bare Ru(0001), reaction RuCp2 → C10H9Ru* + H* (dissociative adsorption), 1.01 nm² cell by r²SCAN+rVV10 => transition-state interatomic distance of the H–C bond broken in the reaction 1.48 Å, lower bound on the TS imaginary frequency 776 cm^-1
gaseous WO, name: tungsten monoxide by ωB97X-D3(BJ) (remark: a ground state's spin is unsure) => Hirshfeld charge q(W) 0.27 e, Hirshfeld charge q(O) -0.27 e, unpaired spin population on tungsten from Hirshfeld analysis 2.07, unpaired spin population on oxygen from Hirshfeld analysis -0.07
the gas-phase reaction B(tBu)Cl2 → BHCl2 + Me2C=CH2 by transition-state theory on r²SCAN-D4//PBE0-D3(BJ) (remark: not checked against measurements) => lg(k∞/s⁻¹) at T = 200 °C -5.6, lg(k∞/s⁻¹) at T = 300 °C -2.4, lg(k∞/s⁻¹) at T = 400 °C -0.2
AlAs, Mg at an interstitial site, +2 charge state, 1 × 10²⁰ defects per cm³, excluding phonon scattering by free carriers by HSE06 (partly with r²SCAN force constants) + T-matrix and Boltzmann transport (remark: the same calculation in r2SCAN missed its lab check on dopants that give free carriers; the defect's scattering is probably a little low) => mean phonon scattering rate at 0.5 THz due solely to defect-induced IFC changes 0.0047 ns⁻¹, mean phonon scattering rate at 1 THz due solely to defect-induced IFC changes 0.10 ns⁻¹, mean phonon scattering rate at 1.5 THz due solely to defect-induced IFC changes 0.75 ns⁻¹, mean phonon scattering rate at 2 THz due solely to defect-induced IFC changes 4.1 ns⁻¹, mean phonon scattering rate at 3 THz due solely to defect-induced IFC changes 56 ns⁻¹, mean phonon scattering rate at 4 THz due solely to defect-induced IFC changes 100 ns⁻¹
AsGa [#216], Sc_Ga at the (111) intrinsic stacking fault, net charge 0, measured from its energy on the bulk site by PBEsol on rescaled r²SCAN geometries (VASP) (remark: not checked against measurements) => segregation energy in a hexagonally stacked layer 0.4 Å from the fault centre towards the cation face -0.123 eV, relative energy of the site in a hexagonally stacked layer 2.9 Å from the fault centre towards the anion-terminated face -0.072 eV
OH-terminated amorphous SiO2 (4.1 OH nm⁻²), surface O atom (bonded to Si, and to Mo of the adsorbate; 0.4 Å below the adsorbate-free surface's top heavy atom) beside the adsorbed product of the step O-H* + O-Mo(NtBu)2(NMe2)* → (O)2Mo(NtBu)2* + HNMe2 (earlier: Mo(NtBu)2(NMe2)2 binds at O-H and loses NMe2 as HNMe2), areal coverage of 0.69 per square nanometer by r²SCAN ΔSCF on r²SCAN+rVV10 geometries (remark: its lab check passed, but had no case like this; one small patch, and a learned potential made the glass; the surface is metastable, as it has a lower form; the product may have lower forms) => O 1s BE (vs. E_vac of the adsorbate-free surface, one-point calibration to experiment) 536.77 eV, O 1s core-level shift with respect to the substrate line -1.44 eV, initial-state O 1s chemical shift referenced to the substrate signal -0.59 eV, ΔBE_final(O 1s) vs. substrate peak -0.85 eV
low-density amorphous InGaZnO4 (5.24 g/cm³), O atom (bonded to 2 In and 1 Ga; 3.24 Å from the defect) at an O vacancy holding one H (charge -1; as H on metal; the missing O was bonded to 1 Ga and 2 Zn; nearest metals Zn at 1.3 Å, Zn at 1.6 Å, Ga at 1.7 Å, In at 3.1 Å and Zn at 3.5 Å) by LAK on r²SCAN geometries (remark: such values missed their lab check; a learned potential made the glass; metals trap two of the electrons, and in HSE06 such forms are almost never as stable as charge +1) => ¹⁷O quadrupole coupling constant (C_Q) 4.16 MHz
bare α-Al2O3(0001), ordered monolayer of the carboxylic acid C12H22O2 (R-COOH → RCOO* + H*, R = undec-10-enyl, H* on a surface anion), 5.11 molecules per nm², 1 per cell by optB88-vdW on rev-vdW-DF2 geometries (remark: this kind of calculation missed its lab check; such changes were mostly too negative) => change in work function after coating, taken as the vacuum-level step with band bending neglected -0.03 eV
heavily doped Ge (Fd-3m) with Bi substituting for 1.56% of the host atoms (6.8×10²⁰ cm⁻³), periodically doped with neutral impurities, r2SCAN cell parameters from before doping, excluding SOC, CB edge read at the L point by HSE06 on r²SCAN geometries (remark: not checked against measurements) => n/N_D 1
3-layer stack of BN in Ab Bc Ab stacking, stacking read from the bottom up, capitals denote anions, perpendicular displacement field D/ε0, positive from bottom to top, ions clamped, steps taken as upper minus lower vacuum with the bare field's potential drop subtracted by r²SCAN+rVV10 (remark: not checked against measurements) => electrostatic potential step at D/ε_0 = 2 V/nm 1234.8 mV
NNb [#187], W replacing Nb by r2SCAN meta-GGA => Bader charge on W 1.42 e, local magnetic moment on W 0.0 μ_B, relaxation volume ΔV_rel -1.5 Å3, nearest W–N separation 2.19 Å
H/Si(111), coverage 5.2 H nm⁻², adsorbed on the clean 2×2 adatom/rest-atom reconstruction, removal of one surface atom as SiH(g), cell area 1.53 nm² by rev-vdW-DF2//r²SCAN+rVV10 (remark: not checked against measurements; a rebuilt layer, which a real surface needn't reach; an upper bound) => removal energy of the most easily removed site found, with surface species providing any ligands 4.80 eV
AlAs4In3 [#215], Ta replacing In, ordered phase of the alloy, optimal growth conditions for incorporation, chemical potentials of -0.6 eV (Ta) and 0 eV (In) relative to their elemental references by r²SCAN+rVV10 with HSE06 band edges (remark: not checked against measurements) => formation energy at the VBM for charge state +2 1.41 eV, formation energy at the VBM for charge state +1 1.80 eV, formation energy at the VBM for charge state 0 2.66 eV, defect formation enthalpy with the Fermi energy at midgap 2.32 eV
gas-phase reaction Ti(NMe2)(OH)3 → Ti(OH)3 + NMe2 by ωB97M-V//PBE0-D3(BJ) (remark: not checked against measurements; unsure, as CCSD(T) disagrees) => reaction enthalpy for bond cleavage at 298 K 277.7 kJ mol⁻¹, free energy change ΔG for the reaction at 298 K, 1 bar 225 kJ mol⁻¹, free energy change ΔG for the reaction at 500 K, 1 bar 188 kJ mol⁻¹, free energy change ΔG for the reaction at 700 K, 1 bar 152 kJ mol⁻¹
adsorbed AlCl2F on Al/Rh-terminated RhAl(110) by r²SCAN+rVV10//rev-vdW-DF2 (remark: the same calculation in rev-vdW-DF2 missed its lab check on binding energies; some starts fell apart, so it may be short-lived) => ΔG_ads (harmonic approximation, 200 °C, 10 Pa) -0.98 eV, ΔG_ads (harmonic approximation, 300 °C, 10 Pa) -0.72 eV, ΔG_ads (harmonic approximation, 400 °C, 10 Pa) -0.46 eV
the reaction CH3N* → CH2N* + H* on Si-terminated PtSi(011) (axes b < a < c) by harmonic transition-state theory on r²SCAN+rVV10//rev-vdW-DF2 (remark: the same calculation in rev-vdW-DF2 missed its lab check on barriers; the surface itself rearranges) => log10 of the forward rate coefficient in s⁻¹ at 200 °C 9.1, log10 of the forward rate coefficient in s⁻¹ at 300 °C 9.7, log10 of the forward rate coefficient in s⁻¹ at 400 °C 10.2
gas-phase dissociation BH3(OMe2)⁺ → BH2(OMe2) + H⁺ by ωB97M-V//ωB97X-D3(BJ) (remark: not checked against measurements) => ΔE_diss(0 K) 8.94 eV
AlLi2Rh [#216], single-crystalline, (001) top surface, in-plane current with I ⟂ [110], specularity parameter p = 0 at all surfaces by r²SCAN + a Boltzmann size-effect model (remark: not checked against measurements; its bulk resistivity comes from a calculation that missed its lab check) => ρ_film (5 nm, 295 K) 17.8 micro-ohm cm, ρ_film (10 nm, 295 K) 12.8 micro-ohm cm, ρ_film (20 nm, 295 K) 10.0 micro-ohm cm
5-fold site of α-AlF3(01-12), reaction Al* + F* + HNMe2(g) → Al(NMe2)* + HF(g) at a top Al atom (originally bonded to 5 F), cell area 1.92 nm² by rev-vdW-DF2//r²SCAN+rVV10 (remark: not checked against measurements; a state may be metastable) => reaction energy for uptake of the ligand 1.16 eV
F_O in amorphous In-Zn oxide (In:Zn = 2:1), site: O, original bonds: O–In 2.05 Å, O–In 2.11 Å, O–In 2.13 Å by HISS (remark: a learned potential made the glass; not checked against measurements; one site in one model) => O-vacancy filling reaction energy vs. ½F2 (q_empty = 0, q_filled = +1, E_F at CBM, favorable below zero) -4.52 eV, O-vacancy filling reaction energy vs. ½F2 (q_empty = +2, q_filled = +1, E_F at CBM, favorable below zero) -4.53 eV
substitutional Mn on the Mo site in freestanding 2H-MoTe2 monolayer by HSE06 hybrid DFT (remark: a hybrid suits the metal reservoir poorly; a lower bound, as the guest's own compounds aren't counted; not checked against measurements) => E_f(q = 0), Mo-rich, μ_Mn = μ(α-Mn) 1.22 eV, E_f(q = 0), Te-rich, μ_Mn = μ(α-Mn) 0.22 eV
isolated Na⁰–Pt⁰ atom pair, lowest-energy state found, with respect to the isolated atoms by scalar-relativistic ωB97M-V (remark: not checked against measurements; lacks spin-orbit coupling, which matters here) => interatomic potential energy U(r) at r = 0.9 Å 157.8 eV, interatomic potential energy U(r) at r = 1 Å 99.41 eV, interatomic potential energy U(r) at r = 1.1 Å 62.90 eV, interatomic potential energy U(r) at r = 1.2 Å 39.99 eV, interatomic potential energy U(r) at r = 1.3 Å 25.07 eV, interatomic potential energy U(r) at r = 1.4 Å 15.65 eV
•Si≡O3 defect near the SiO2/Si(001) interface, 3.1 Å into the amorphous SiO2 from interface 1, total charge 0, reaction: Si• + H2 → Si-H + H by r2SCAN meta-GGA (remark: one path at one site in one model; an end point may not be fully relaxed; the products have a lower arrangement; the same calculation in HSE06 missed its lab check) => E_a,rev 0.11 eV, reaction energy (negative = exothermic) 0.35 eV
Si-Si cleavage step of SiGeSn etching by aqueous HF (modeled with the Si(SiH3)(SnH3)(OH)-SiH3 cluster), 3 extra explicit H2O, [etchant] = 1 M, associative pathway by r²SCAN-D4/SMD//B3LYP-D4 (remark: this method missed its lab check; a structure keeps a stray imaginary mode) => ΔG‡ at 25 °C (maximum rise in G from the reactants or any prior minimum) 96.5 kJ mol⁻¹, common logarithm of the transition-state theory (TST) rate per bond per second in 1 molar etchant at 25 °C -4.1